When Ge3Hf2SnO9 [P3m1] is calculated with PBEsol, the electron effective mass is 0.65 m_e.

When orthorhombic Zr2SrBaO6 [Amm2] is calculated with r²SCAN, the electron effective mass is 0.56 m_e.

We ran PBE on monoclinic Ge2SiN4 [Cc] (-4.5% biaxial strain in the (010) plane, other dimensions held) and found that its electron effective mass is 0.51 m_e.

We ran WC on orthorhombic Ti3HfO8 [Cmmm] (remark: doubtful) and found that its electron effective mass is 1.01 m_e.